DFT results

InPt2Mg3La3 (P-62m) by r2SCAN meta-GGA => calculated band gap with spin-orbit coupling 0.00 eV
Sc2Zn2Sn (P4/mbm) by r2SCAN meta-GGA => calculated band gap with spin-orbit coupling 0.00 eV
Ir2Zr3Sc (Pmc2_1) by r2SCAN meta-GGA => calculated band gap with spin-orbit coupling 0.00 eV
PtNb5 (Cmmm) by r2SCAN meta-GGA => calculated band gap with spin-orbit coupling 0.00 eV